DFT results

Formula, Case, Theory, Remark, Rising-edge energy at 0.25 Mb in the O K-edge absorption spectrum [eV], Centre of gravity of the oxygen K-edge X-ray absorption spectrum over 528–548 eV [eV], Location of the 1st of 3 maxima in the O K-edge absorption cross-section [eV], Energy of the 2nd of 3 peaks in the O K-edge XANES [eV], hν at O K-edge XAS peak 3 of 3 [eV]
amorphous InGaZnO4 (cooled at 270 K/ps), "O atom (neighbours Ga at 1.84 Å (which has 4 O), Zn at 1.98 Å (4 O), Zn at 2.15 Å (4 O), In at 2.20 Å (5 O)), defect-free, quenched sample 2, 1 eV broadening, energy scale calibrated to ZnO's measured peak", LAK with a full core hole on r2SCAN geometries, such values missed their lab check; a learned potential made the glass, 532.12, 538.74, 534.0, 537.8, 543.2